Computed values

crystal & space group & system & method & remark & result \\
\hline
LaBiO2Se & P21/m & - & HSE06 & - & a-axis length 6.840 Å; lattice parameter b 4.094 Å; cell parameter along the c axis 7.856 Å; crystal density 7.235 g/cm^3; avg. NN distance rNN 2.460 Å; conventional unit-cell parameter β 106.8 ° \\
GaAuBi₂ & R3m & at 6 GPa & r2SCAN & - & density of electronic states g(E) within roughly 0.2 eV on either side of the Fermi level 0.383 states/eV per atom; mean Fermi velocity ⟨vF⟩ 7.592 10⁵ m/s \\
Ni₂AuAg₃ & P4/mmm & - & HISS & doubtful & V/N 16.1 Å^3/atom \\
MgCdSeS & P1 & - & LDA & - & V/N 23.9 Å^3/atom \\
ScNbP2 & R3m & - & optPBE-vdW & - & calculated E_gap 0.00 eV \\
Ti₂NbIn & P4/mmm & - & r2SCAN & - & ρph(300 K) in the ab plane 33.37 μΩ·cm; phonon-limited resistivity along the c axis at room temperature 83.64 μΩ·cm; EPC constant λ 0.716; mean free path le of conduction electrons at room temperature 2.695 nm \\
Cu₂ZnCl₄ & P4̄2m & - & PBEsol0 & - & calculated E_gap 3.76 eV \\
FeCu₃Si₆N₆ & P3̄1m & - & r2SCAN & - & E_form 0.71 eV atom⁻¹ \\